First-principles data

When the interface between Pd(111) and MgO(110) is calculated with r2SCAN+rVV10 (remark: this method failed a lab check: a work of adhesion's change between two substrates), the work of separation W_sep is 2.08 J/m2, the effective work of adhesion min(W_sep, 2γ_metal) is 2.08 J/m2 and the θ_c is 84.3 deg. Experiment gives Pd on MgO a work of adhesion of 1.11 J/m² ((100) face, solid metal particles, ultrahigh vacuum, HRTEM particle shape).

When YSi₂(101̄0) [P6/mmm]/Ni₃Ge(100) [Pm3̄m] is calculated with r2SCAN+rVV10, the work of separation W_sep is 4.52 J/m2, the shortest interatomic distance across the interface is 2.13 Å and the contact potential difference Φ(YSi₂) − Φ(Ni₃Ge) is -0.582 eV.